Computed values

r²SCAN run on Pt₆B (Fddd) finished: zz component of the B electric-field-gradient tensor in its principal axis system = 0.73 ×10²¹ V/m², electric field gradient asymmetry η at the boron nucleus = 0.67, abs(C_Q) for B = 0.712 MHz, highest-frequency B NQR line = 0.382 MHz
r²SCAN run on SrMnN₂ (Cmce) finished: conduction-band density-of-states effective mass = 6.8 m0, effective density of states for electrons at room temperature = 4.4e+20 cm⁻³, E(next same-spin CB) − E(lowest CB) = 0.04 eV, hole effective mass m_p* = 1.4 m0, hole DOS mass m_dh = 2.9 m0, N_V (300 K) = 1.2e+20 cm⁻³
r2SCAN+U run on CsK₂PuO₅ (Immm) finished: Bader partial charge averaged over Cs sites = 0.87 e, Bader partial charge averaged over K sites = 0.86 e, Bader partial charge averaged over Pu sites = 2.72 e, Bader partial charge averaged over O sites = -1.06 e
r²SCAN run on Rb₂TaPo₃O₁₂ (R3̄m) finished: ω_p = 1.61 eV, v_F,rms = 3.15 ×10⁵ m/s, interconnect figure of merit ρλ = 61.8 ×10⁻¹⁶ Ω m², ω_p,min = 1.54 eV, largest principal value of ω_p = 1.75 eV, ρλ along the most favorable axis = 46.6 ×10⁻¹⁶ Ω m²
r2SCAN+U run on Sr₇Mn₄O₁₃ (P2₁/c) finished: elastic tensor component C11 = 194 GPa, elastic tensor component C12 = 63.6 GPa, elastic tensor component C13 = 62.2 GPa, elastic tensor component C22 = 161 GPa, elastic tensor component C23 = 41.9 GPa, elastic tensor component C33 = 149 GPa
r²SCAN run on MnRh₃ (Pm3̄m) finished: incompressibility = 219 GPa
r²SCAN run on Co₅Ir₄ (I4/mmm) finished: mean atomic volume = 13 Å^3/atom
r²SCAN run on La₄CuAu₃ (Pmm2) (remark: metallic, and in good metals electrons carry most of the heat) finished: ratio of bulk to shear moduli (K/G) = 4.28, longitudinal speed of sound = 3.04 km s⁻¹, transverse speed of sound = 1.28 km s⁻¹, v_m = 1.45 km s⁻¹, characteristic Debye temperature Θ = 144 K, κ_ph,min = 0.35 W m⁻¹ K⁻¹